Bi3InSb2Te9 (Cm) | r2SCAN+D3(BJ) | mean layer spacing 10.37 Å